First-principles data

La4PdCu3 [Pmm2] by r2SCAN → bulk modulus 53 GPa
Tb2AlGe3 (terbium aluminum germanide) [No. 62] by r2SCAN → bulk modulus 79 GPa